Calculated properties

Calculations on Ni at the C position (Ni_C) in 3C-SiC [No. 216] (uncharged defects, concentration 1×10^20 cm^-3) with r²SCAN + T-matrix and Boltzmann transport (remark: this method missed its lab check; may not be converged in the phonon mesh) yield a κ_L (300 K, defect mass perturbation only) of 268 W/(m K) and a lattice thermal conductivity at 300 K with defect scattering from force-constant changes only of 152 W/(m K).